Computed values

We ran hybrid DFT (HSE06) on the Zn<sub>2</sub>Hg<sub>2</sub>S<sub>3</sub>Te (11-20) surface (P3m1, no. 156) (6.1 Å thick film) and found that its electron affinity (EA) is 3.8 eV. We ran HSE12 on the pyroxene CoSrGe<sub>2</sub>O<sub>6</sub> (001) surface (10.5 Å thick film) and found that its electron affinity (EA) is 2.3 eV. When the (010) surface of Ba2GeO2S2 (P21/m) (9.2 Å film) is calculated with DFT (r2SCAN), the electron affinity (EA) is 2.4 eV. We ran hybrid DFT (HSE06) on the SnPbSSe (010) surface (Cm, no. 8) (6.3 Å thick film) and found that its electron affinity (EA) is 4.0 eV. We ran r²SCAN+D3(BJ)-ATM on the Ce<sub>2</sub>N<sub>2</sub>Se (10-11) surface (P-3m1, no. 164) (12.1 Å thick film) and found that its electron affinity (EA) is 1.7 eV. When the FrSeO<sub>2</sub>F (010) surface (P2<sub>1</sub>/m, no. 11) (16.5 Å thick film) is calculated with DFT (r2SCAN) (remark: doubtful: the cell isn't fully relaxed), the electron affinity (EA) is 2.9 eV. We ran DFT (r2SCAN) on the Sn<sub>4</sub>CdSe<sub>5</sub> (100) surface (I4/m, no. 87) (14.0 Å thick film) and found that its electron affinity (EA) is 3.8 eV. When the Zn<sub>2</sub>MgS<sub>2</sub>Se (100) surface (Imm2, no. 44) (3.9 Å thick film) is calculated with DFT (r2SCAN), the electron affinity (EA) is 3.1 eV. We ran r²SCAN+D4+SOC on the (100) surface plane of BaCuSF (barium copper sulfide fluoride) (P4/nmm, no. 129) (12.1 Å thick film) and found that its electron affinity (EA) is 1.5 eV. We ran HISS+SOC on a sheet of TaNaBr<sub>6</sub> (C2/m, no. 12) (2-layer-thick film) and found that its electron affinity (EA) is 4.8 eV. We ran DFT (PBEsol) on a (100) film of Zn<sub>2</sub>BeTe<sub>3</sub> (~8 Å thick ({110} of the parent cubic lattice), outermost Te replaced by O) and found that its electron affinity (EA) is 5.0 eV. We ran sX-LDA on the Cd<sub>2</sub>ZnBe<sub>3</sub>Se<sub>3</sub>Te<sub>3</sub> (10-10) surface (P31m, no. 157) (18.3 Å thick film) and found that its electron affinity (EA) is 3.7 eV. We ran vdW-DF3-opt2 on the (11-20) surface of Ba2PI (R-3m) (11.7 Å film) and found that its electron affinity (EA) is 2.4 eV. We ran hybrid DFT (HSE06) on the (010) surface plane of TeO<sub>2</sub> (tellurium(IV) oxide) (Ima2, no. 46) (13.1 Å thick film) and found that its electron affinity (EA) is 3.8 eV. When the (10-10) surface of CsVMo2O8 (P-3m1) (14.7 Å film) is calculated with hybrid DFT (HSE06), the electron affinity (EA) is 3.6 eV. We ran HSE12s+SOC on the (001) surface of InGaAl2O6 (C2/c) (5.2 Å film) and found that its electron affinity (EA) is 4.6 eV.